[PBEsol on r2SCAN+rVV10 geometries] perovskite SrTiO3:La,Al (1 La_Sr + 1 Al_Ti per 4 f.u.), lowest arrangement found, (001) film clamped to the lattice of SrMoO3, space group P1, pseudocubic axes a ≤ b (remark: this method missed its lab check; for one orientation of the dopants): optical permittivity along a = 5.58, optical permittivity along b = 5.56, optical permittivity along c = 5.70
[r2SCAN with a full core hole] low-density amorphous InGaZnO4 (4.75 g/cm³), O atom (neighbours Ga at 1.85 Å (which has 4 O), Zn at 1.99 Å (4 O), In at 2.07 Å (5 O)), defect-free, quenched sample 4, 1 eV broadening, energy scale calibrated to ZnO's measured peak (remark: not checked against measurements; a learned potential made the glass): peak cross-section of the O K-edge absorption (1st of 3 peaks) = 0.99 Mb, peak cross-section of the O K-edge absorption (2nd of 3 peaks) = 0.73 Mb, peak cross-section of the O K-edge absorption (3rd of 3 peaks) = 0.77 Mb
[LAK on r2SCAN geometries] Ge (Fd-3m) doped with 0.463 at.% substitutional Al (2.0×10²⁰ cm⁻³), periodic array of neutral dopants, at the undoped r2SCAN lattice, no spin-orbit coupling, conduction band edge taken at L (remark: the same calculation in HSE06 missed its lab check): rise of the absorption edge (undoped host with as many holes in rigid bands) = 0.282 eV, optical effective mass (undoped host with as many holes in rigid bands) = 0.268 m_e, unscreened plasma energy (undoped host with as many holes in rigid bands) = 1.02 eV
[r2SCAN-D4/SMD//B3LYP-D4] the aqueous cleavage of the Si-O bond of Si(OSiH3)F2-OSiH3 (a cluster model of SiO2) by HF, 1 further explicit water, etchant at 1 mol/L, associative path (remark: this method missed its lab check; the change with temperature is unreliable): log10 of the Eyring rate per bond in s⁻¹ (80 °C, 1 mol/L of etchant) = 4.9
[r²SCAN] (Ca, Hf)-codoped w-GaN with Ca on 16.7% and Hf on 16.7% of cation sites, stress-free, one quasi-random Ga32Ca8Hf8N48 cell (remark: not checked against measurements): longitudinal sound speed along c at open circuit = 6.14 km/s
[transition-state theory on optB88-vdW//r2SCAN+rVV10] amorphous Si3N4 with surface densities of 4.3 NH2 and 4.3 NH per nm², H2 adsorbed on a full inhibitor layer of acetic acid (bound by AcOH + NH2* → C2H3O2* + NH3; 4.3 per nm²), 1.16 nm² cell, gas at 10 Pa (remark: r2SCAN+rVV10 missed its lab check on layers' densities and losses; one patch of a glass that a learned potential made; the slab has a lower form): log10 of the equilibrium fractional coverage by the intact molecule, ignoring reactions (250 °C) = -7.1
[r2SCAN+rVV10] polar orthorhombic (Pca21) HfO2 with Ce on 18.8% of the cation sites, stress-free, one quasi-random Hf26Ce6O64 cell, uniform polarization reversal through the tetragonal structure: volume per cation site (at the transition state) = 34.48 Å³, calculated band gap (at the transition state) = 2.40 eV
[r2SCAN+rVV10] rutile TiO2 with 2 Ti replaced by Al and 1 oxygen vacancy in a supercell of 8 formula units, lowest arrangement found, (110) film clamped to the lattice of MoO2, space group P1 (remark: not checked against measurements): strain energy relative to the stress-free cell = 186.6 meV per formula unit, mean in-plane stress (positive if tensile) = -5.8 GPa, strain imposed on the film's plane through the basal lattice constant (positive if tensile) = 6.94 %, strain imposed on the film's plane through lattice constant c (positive if tensile) = -5.85 %
[detailed balance with unit sticking on optB88-vdW//rev-vdW-DF2] NO adsorbed on Si-terminated C49-TiSi2(021) (axes a < c < b) (remark: the same calculation in rev-vdW-DF2 missed its lab check on binding energies; the surface itself rearranges): log10 of the desorption rate constant in s⁻¹ (200 °C) = -12.3, log10 of the desorption rate constant in s⁻¹ (300 °C) = -7.2, log10 of the desorption rate constant in s⁻¹ (400 °C) = -3.6
[rev-vdW-DF2] reaction CH3OH* + Cl* → CH3O* + HCl* on the Ru(0001) surface (remark: not checked against measurements): reaction energy (each species adsorbed separately) = 1.31 eV
[optB88-vdW//rev-vdW-DF2] N2O on Ir(111) with 2.9 preadsorbed CH2CHCH2 per nm², 1.03 nm² cell (remark: the same calculation in rev-vdW-DF2 missed its lab check on clean surfaces): adsorption energy (negative if bound) = -0.95 eV, change in adsorption energy from the clean surface (positive if weaker) = -0.36 eV
[DD-r2SCAN] α-Al2O3 (space group R-3c, no. 167), substitutional Sb on the Al site, net spin 1 μB at charge -3 and 0 μB at charge -4, in a metastable form at charge -4 (remark: one charge is never the lowest (negative U); an unsure charge correction; such values missed their lab check): vertical photoionization energy (electron release from charge -4) = 2.86 eV, vertical emission energy if radiative (hole capture at charge -4) = 7.29 eV